Simulation summary

Task: estimate the r²SCAN result for NiNa3H5 [Cmcm, no. 63].
Answer: distance to the next valence band 0.31 eV

Q: What does r2SCAN+rVV10 give for PdN2O2 [R-3m, no. 166]?
A: The distance to the next valence band is 1.03 eV.

Q: What does r2SCAN+rVV10 give for MoW3Te4Se4 [P3m1, no. 156]?
A: The distance to the next valence band is 0.13 eV.

Q: What does r²SCAN give for ZnCa4O5 [I4, no. 79]?
A: The distance to the next valence band is 0.00 eV.

Q: What does r²SCAN give for Zn2CdK2S4 [C2/m, no. 12]?
A: The distance to the next valence band is 0.55 eV.

Q: What does r2SCAN+rVV10 give for C9H20Cl4N4O2Si [P21, no. 4]?
A: The distance to the next valence band is 0.00 eV.

Task: estimate the r²SCAN result for TlCr2RhO8 [P-3m1].
Answer: distance to the next valence band 0.17 eV

Q: What does r2SCAN+rVV10 give for YLa2Na3Se6 [C2/m, no. 12]?
A: The distance to the next valence band is 0.00 eV.

Q: What does r²SCAN give for Cs4BaP6O18 [P31c]?
A: The distance to the next valence band is 0.00 eV.

Task: estimate the r2SCAN+rVV10 result for C11H9N3O2S [P21, no. 4].
Answer: distance to the next valence band 0.00 eV

Q: What does r²SCAN give for RuAsTe [P21/c, no. 14]?
A: The distance to the next valence band is 0.56 eV.

Task: estimate the r²SCAN result for Na3PS4 [I-43m].
Answer: distance to the next valence band 0.00 eV

Task: estimate the r²SCAN result for U2AcK3O9 [P-3m1, no. 164].
Answer: distance to the next valence band 0.00 eV

Q: What does r2SCAN+rVV10 give for orthorhombic InLiSe2?
A: The distance to the next valence band is 0.01 eV.

Q: What does r²SCAN give for Na3Ta3WN8 [R-3m]?
A: The distance to the next valence band is 0.00 eV.

Q: What does r2SCAN+rVV10 give for PtN2H8O2Cl2 [P21/m, no. 11]?
A: The distance to the next valence band is 0.01 eV.

Task: estimate the r2SCAN+rVV10 result for LiAg4Cl5 [P3m1].
Answer: distance to the next valence band 0.00 eV

Task: estimate the r²SCAN result for RhBi2AgO6 [R3, no. 146].
Answer: distance to the next valence band 0.33 eV

Task: estimate the r2SCAN+rVV10 result for C10H13BrO4S [P-1].
Answer: distance to the next valence band 0.00 eV

Task: estimate the r2SCAN+rVV10 result for C4H4N8 [P21/c, no. 14].
Answer: distance to the next valence band 0.00 eV

Task: estimate the r2SCAN+rVV10 result for C13H17ClN4O4 [P21, no. 4].
Answer: distance to the next valence band 0.00 eV

Task: estimate the r²SCAN result for beta-AlF3.
Answer: distance to the next valence band 0.01 eV

Task: estimate the r²SCAN result for AgAlSi3O8 [P-1].
Answer: distance to the next valence band 0.02 eV

Task: estimate the r²SCAN result for Hf3Ba4O10 [I4/mmm, no. 139].
Answer: distance to the next valence band 0.00 eV

Task: estimate the r²SCAN result for Sr2RbSbO5 [Immm, no. 71].
Answer: distance to the next valence band 0.11 eV

Q: What does r²SCAN give for VO(AsO4) [Pna21]?
A: The distance to the next valence band is 0.00 eV.

Task: estimate the r2SCAN+rVV10 result for AlZn2NaSe4 [I-42m, no. 121].
Answer: distance to the next valence band 0.08 eV

Task: estimate the r²SCAN result for half-Heusler IrTaGe.
Answer: distance to the next valence band 0.00 eV

Task: estimate the r2SCAN+rVV10 result for ZnCdCs2Cl6 [Fm-3m, no. 225].
Answer: distance to the next valence band 0.00 eV

Q: What does r2SCAN+rVV10 give for tetragonal Rb2TeI6 [P4/mnc, no. 128]?
A: The distance to the next valence band is 0.00 eV.

Task: estimate the r2SCAN+rVV10 result for C16H12N8Zn [C2/c, no. 15].
Answer: distance to the next valence band 0.00 eV

Q: What does r²SCAN give for In2GeF6 [P-3m1, no. 164]?
A: The distance to the next valence band is 0.00 eV.